At the optB88-vdW//r2SCAN+rVV10 level, the reaction [C5H8N]* + Ru(EtCp)2 → EtCp* + [C5H8N]Ru(EtCp)* (Ru(EtCp)2 = bis(ethylcyclopentadienyl)ruthenium) at a full inhibitor layer of pentanenitrile (bound by BuCN → C5H8N* + ½ H2; 2.5 per nm²) on bare ruthenium(0001) (cell footprint 1.57 nm²) (remark: not checked against measurements; from a constrained structure, not a true saddle) shows a transition-state energy relative to the separated reactants of 3.10 eV and a transition-state energy relative to the adsorbed state of 4.16 eV.

According to r2SCAN+rVV10, the reaction Ru(chd)(CO)3 → Ru(chd)(CO)2* + CO (Ru(chd)(CO)3 = tricarbonyl(1,3-cyclohexadiene)ruthenium) at a full inhibitor layer of butylphosphonic acid (bound by BuPO3H2 + OH* → PC4H10O3* + H2O; 3.4 per nm²), less one molecule per cell, on amorphous SiO2 with 4.1 OH/nm² (cell footprint 1.45 nm²) (remark: not checked against measurements; from a constrained structure, not a true saddle; one patch of a glass that a learned potential made; the slab has a lower form) has a transition-state energy relative to the separated reactants of 1.39 eV, a transition-state energy relative to the adsorbed state of 2.23 eV and a change in transition-state energy on inhibition, inhibited minus uninhibited, most favourable site on each surface of 0.51 eV.

According to optB88-vdW//r2SCAN+rVV10, the reaction HfCp(NMe2)3 → C11H22HfN3* + H* (by C-H scission; HfCp(NMe2)3 = (cyclopentadienyl)tris(dimethylamido)hafnium) at a full inhibitor layer of thiophene (bound by thiophene → C4H4S*; 2.7 per nm²) on bare W(110) (1.48 nm² cell) (remark: not checked against measurements) has a transition-state energy relative to the separated reactants of 0.05 eV, a transition-state energy relative to the adsorbed state of 1.19 eV and a change in transition-state energy on inhibition, inhibited minus uninhibited, most favourable site on each surface of 2.57 eV.

At the HSE06-D3(BJ)//r2SCAN+rVV10 level, the reaction O-H* + Mo(NtBu)2(NMe2)2 → O-Mo(NtBu)2(NMe2)* + HNMe2 (Mo(NtBu)2(NMe2)2 = bis(tert-butylimido)bis(dimethylamido)molybdenum) at a full inhibitor layer of ethanol (bound by EtOH + OH* → C2H5O* + H2O; 5.4 per nm²) on amorphous Al2O3 with 7.2 OH/nm² (cell footprint 1.11 nm²) (remark: not checked against measurements; a surface atom is drawn up, over an unknown barrier; an unconfirmed saddle; one patch of a glass that a learned potential made; the slab has a lower form) shows a transition-state energy relative to the separated reactants of 2.04 eV and a change in transition-state energy on inhibition, inhibited minus uninhibited, most favourable site on each surface of 3.25 eV.

At the ωB97M-V//r2SCAN+rVV10 level, the reaction MoOF4 → MoOF3* + F* on amorphous HfO2 with 6.7 OH/nm² (cell footprint 1.19 nm²) (remark: r2SCAN+rVV10 missed its lab check on barriers; a higher saddle may lie on the way; one patch of a glass that a learned potential made; other bonds change too) shows a transition-state energy relative to the separated reactants of -1.39 eV.

According to r2SCAN+rVV10, the reaction [C4H8O]* + Ru(chd)(CO)3 → [C4H8O]Ru(chd)(CO)2* + CO (Ru(chd)(CO)3 = tricarbonyl(1,3-cyclohexadiene)ruthenium) at a full inhibitor layer of butanal (bound by butanal → C4H8O*; 0.9 per nm²) on non-crystalline Si3N4 with 4.3 surface NH2 and 4.3 surface NH per square nanometer (cell footprint 1.16 nm²) (remark: not checked against measurements; a structure isn't fully relaxed; from a constrained structure, not a true saddle; its edge-sharing tetrahedra may be unusually reactive; one patch of a glass that a learned potential made; the slab has a lower form) has a transition-state energy relative to the separated reactants of 3.28 eV and a transition-state energy relative to the adsorbed state of 4.10 eV.

According to optB88-vdW//r2SCAN+rVV10, the reaction ZrCl4 → ZrCl3* + Cl* at a full inhibitor layer of butanethiol (bound by BuSH → C4H9S* + ½ H2; 5.6 per nm²) on bare TiN(100) (1.78 nm² cell) (remark: not checked against measurements; other bonds change too; the inhibitors move aside, over an unknown barrier; the reference layer relaxed to a lower form; the top may be a constrained point on the way into the layer) has a transition-state energy relative to the separated reactants of 2.59 eV and a change in transition-state energy on inhibition, inhibited minus uninhibited, most favourable site on each surface of 4.74 eV.